* KTeOF3 in P4_2/n, No. 86: r²SCAN density of states effective mass for electrons 1.3 m_e, CB effective density of states at 300 K 3.6e+19 cm^-3, E_CB2 − E_CB1 0.42 eV, hole effective mass mp* 5.5 m_e, density of states effective mass of holes 12 m_e, effective density of states in the valence band at 300 K 1e+21 cm^-3
* manganese metasilicate clinopyroxene: r²SCAN+U density of states effective mass for electrons 0.45 m_e, CB effective density of states at 300 K 7.7e+18 cm^-3, energy distance to the next-lowest conduction band with the same spin orientation 1.17 eV, hole effective mass mp* 23 m_e, density of states effective mass of holes 14 m_e, effective density of states in the valence band at 300 K 1.3e+21 cm^-3
* La4As2S9 in Pbcn: r²SCAN+rVV10 density of states effective mass for electrons 2.9 m_e, CB effective density of states at 300 K 1.3e+20 cm^-3, E_CB2 − E_CB1 0.00 eV, hole effective mass mp* 2.3 m_e, density of states effective mass of holes 2.0 m_e, effective density of states in the valence band at 300 K 7.1e+19 cm^-3
* Na2Ce2NpS6 in C2/m: r²SCAN+rVV10 density of states effective mass for electrons 15 m_e, CB effective density of states at 300 K 1.5e+21 cm^-3, energy distance to the next-lowest conduction band with the same spin orientation 0.00 eV, energy of the opposite-spin conduction band minimum above the CBM 0.70 eV, hole effective mass mp* 23 m_e, density of states effective mass of holes 11 m_e
* VCrO3 in P1, No. 1: r²SCAN+U density of states effective mass for electrons 11 m_e, CB effective density of states at 300 K 9.1e+20 cm^-3, energy distance to the next-lowest conduction band with the same spin orientation 0.13 eV, hole effective mass mp* 14 m_e, density of states effective mass of holes 12 m_e, effective density of states in the valence band at 300 K 1e+21 cm^-3
* Ca2PbCoCl8 in P2/m: r²SCAN+U+rVV10 density of states effective mass for electrons 20 m_e, CB effective density of states at 300 K 2.3e+21 cm^-3, energy distance to the next-lowest conduction band with the same spin orientation 0.53 eV, hole effective mass mp* 1.4 m_e, density of states effective mass of holes 1.8 m_e, effective density of states in the valence band at 300 K 6.3e+19 cm^-3
* MoNaO3F in P2_1/m, No. 11: r²SCAN density of states effective mass for electrons 17 m_e, CB effective density of states at 300 K 1.7e+21 cm^-3, E_CB2 − E_CB1 0.00 eV, hole effective mass mp* 8.2 m_e, density of states effective mass of holes 10 m_e, effective density of states in the valence band at 300 K 8.4e+20 cm^-3
* Na3IBr2 in Immm, No. 71: r²SCAN+rVV10 density of states effective mass for electrons 0.31 m_e, CB effective density of states at 300 K 4.4e+18 cm^-3, E_CB2 − E_CB1 2.17 eV, hole effective mass mp* 1.3 m_e, density of states effective mass of holes 4.0 m_e, effective density of states in the valence band at 300 K 2e+20 cm^-3
* Na2BaMnF6 in R3: r²SCAN+U density of states effective mass for electrons 0.35 m_e, CB effective density of states at 300 K 5.1e+18 cm^-3, energy distance to the next-lowest conduction band with the same spin orientation 2.59 eV, energy of the opposite-spin conduction band minimum above the CBM 0.41 eV, density of states effective mass of holes 23 m_e, effective density of states in the valence band at 300 K 2.7e+21 cm^-3
* KLiPdF5 in C2/c: r²SCAN density of states effective mass for electrons 9.4 m_e, CB effective density of states at 300 K 7.2e+20 cm^-3, energy distance to the next-lowest conduction band with the same spin orientation 0.25 eV, hole effective mass mp* 0.63 m_e, density of states effective mass of holes 5.2 m_e, effective density of states in the valence band at 300 K 3e+20 cm^-3
* alpha-cadmium sulfate: r²SCAN density of states effective mass for electrons 0.44 m_e, CB effective density of states at 300 K 7.4e+18 cm^-3, E_CB2 − E_CB1 1.35 eV, hole effective mass mp* 4.4 m_e, density of states effective mass of holes 8.8 m_e, effective density of states in the valence band at 300 K 6.5e+20 cm^-3
* NbCrBa2S6 in C2/m, No. 12: r²SCAN density of states effective mass for electrons 1.7 m_e, CB effective density of states at 300 K 5.5e+19 cm^-3, energy distance to the next-lowest conduction band with the same spin orientation 0.15 eV, hole effective mass mp* 1.4 m_e, density of states effective mass of holes 2.0 m_e, effective density of states in the valence band at 300 K 7.3e+19 cm^-3
* RhAgS2 in P6_3/mmc, No. 194: r²SCAN density of states effective mass for electrons 1.1 m_e, CB effective density of states at 300 K 2.8e+19 cm^-3, E_CB2 − E_CB1 1.04 eV, hole effective mass mp* 1.3 m_e, density of states effective mass of holes 6.5 m_e, effective density of states in the valence band at 300 K 4.2e+20 cm^-3
* CdBiS2Br in C2/m, No. 12: r²SCAN density of states effective mass for electrons 0.84 m_e, CB effective density of states at 300 K 1.9e+19 cm^-3, E_CB2 − E_CB1 0.40 eV, hole effective mass mp* 1.1 m_e, density of states effective mass of holes 1.3 m_e, effective density of states in the valence band at 300 K 3.6e+19 cm^-3
* AcBiOSe2 in P4/nmm: r²SCAN+rVV10 density of states effective mass for electrons 0.98 m_e, CB effective density of states at 300 K 2.4e+19 cm^-3, E_CB2 − E_CB1 0.00 eV, hole effective mass mp* 1.5 m_e, density of states effective mass of holes 3.2 m_e, effective density of states in the valence band at 300 K 1.4e+20 cm^-3
* LaSCl (lanthanum sulfide chloride) in P4/nmm, No. 129: r²SCAN+rVV10 density of states effective mass for electrons 3.0 m_e, CB effective density of states at 300 K 1.3e+20 cm^-3, E_CB2 − E_CB1 0.05 eV, hole effective mass mp* 1.0 m_e, density of states effective mass of holes 4.0 m_e, effective density of states in the valence band at 300 K 2e+20 cm^-3
* 1:2 ordered perovskite barium magnesium tantalate: r²SCAN density of states effective mass for electrons 0.88 m_e, CB effective density of states at 300 K 2.1e+19 cm^-3, E_CB2 − E_CB1 0.10 eV, hole effective mass mp* 2.1 m_e, density of states effective mass of holes 6.9 m_e, effective density of states in the valence band at 300 K 4.6e+20 cm^-3
* LiKTe in P4/nmm, No. 129: r²SCAN+rVV10 density of states effective mass for electrons 0.27 m_e, CB effective density of states at 300 K 3.5e+18 cm^-3, E_CB2 − E_CB1 0.50 eV, hole effective mass mp* 1.1 m_e, density of states effective mass of holes 4.0 m_e, effective density of states in the valence band at 300 K 2e+20 cm^-3
* Rb2Mn(SO4)2·6H2O in P21/c: r²SCAN+U density of states effective mass for electrons 0.33 m_e, CB effective density of states at 300 K 4.7e+18 cm^-3, energy distance to the next-lowest conduction band with the same spin orientation 0.84 eV, energy of the opposite-spin conduction band minimum above the CBM 0.13 eV, density of states effective mass of holes 11 m_e, effective density of states in the valence band at 300 K 9.8e+20 cm^-3
* BiLaO2S in P3m1, No. 156: r²SCAN density of states effective mass for electrons 2.0 m_e, CB effective density of states at 300 K 7.2e+19 cm^-3, E_CB2 − E_CB1 1.24 eV, hole effective mass mp* 1.2 m_e, density of states effective mass of holes 2.7 m_e, effective density of states in the valence band at 300 K 1.1e+20 cm^-3
* Cr3KO8 in C2/m, No. 12: r²SCAN+U density of states effective mass for electrons 5.5 m_e, CB effective density of states at 300 K 3.2e+20 cm^-3, energy distance to the next-lowest conduction band with the same spin orientation 0.05 eV, hole effective mass mp* 14 m_e, density of states effective mass of holes 11 m_e, effective density of states in the valence band at 300 K 9.7e+20 cm^-3
* HgCs2Se2 in Pbam, No. 55: r²SCAN+rVV10 density of states effective mass for electrons 0.56 m_e, CB effective density of states at 300 K 1.1e+19 cm^-3, E_CB2 − E_CB1 0.67 eV, hole effective mass mp* 3.8 m_e, density of states effective mass of holes 7.4 m_e, effective density of states in the valence band at 300 K 5.1e+20 cm^-3
* ErTb3K4Se8 in R-3m, No. 166: r²SCAN+rVV10 density of states effective mass for electrons 1.1 m_e, CB effective density of states at 300 K 2.8e+19 cm^-3, E_CB2 − E_CB1 0.01 eV, hole effective mass mp* 0.69 m_e, density of states effective mass of holes 1.3 m_e, effective density of states in the valence band at 300 K 3.9e+19 cm^-3
* CsRb2TlBr4 in P2/m: r²SCAN+rVV10 density of states effective mass for electrons 0.74 m_e, CB effective density of states at 300 K 1.6e+19 cm^-3, E_CB2 − E_CB1 0.73 eV, hole effective mass mp* 4.9 m_e, density of states effective mass of holes 8.9 m_e, effective density of states in the valence band at 300 K 6.7e+20 cm^-3